Computed values

CH₃-terminated Si(111) (one CH₃ per surface Si atom), F atom (bonded to C of the surface) of reacted ClF3 (split into ClF (with no bond to the surface), CH3F (with CH3 from the slab, with no bond to the surface) and F (on Si)), surface coverage 0.87 nm⁻² by r²SCAN ΔSCF on r²SCAN+rVV10 geometries (remark: not checked against measurements; other products may be lower) → initial-state part of the F 1s BE shift, referenced to F bonded to Cl in gaseous ClF₃, mean over 3 such atoms -1.29 eV
β-Si₃N₄(0001) surface with 6.0 OH and 6.0 NH groups per nm², F atom (bonded to W; one of 5 alike) of intact adsorbed WF6, surface coverage 0.67 nm⁻² by r²SCAN ΔSCF on r²SCAN+rVV10 geometries (remark: not checked against measurements; the surface is metastable, as it has a lower form; a bond of the surface opens) → F 1s CLS in the initial-state approximation, relative to F bonded to W in isolated WF₆ molecules -1.41 eV